Calculated properties

Calculations on tetragonal CuGaTe₂ (103) on top of layered hexagonal MgMoN₂ (101̄0) with r2SCAN+rVV10 yield an interface separation energy of 1.42 J/m², a d_min (film–substrate) of 2.03 Å and an interface dipole barrier of 1.15 eV.
Calculations on tetragonal Ta₂B (001) on top of hexagonal WC (101̄0) with r2SCAN+rVV10 yield an interface separation energy of 5.94 J/m², a d_min (film–substrate) of 1.67 Å and a ΔΦ (film relative to the substrate) of -0.231 eV.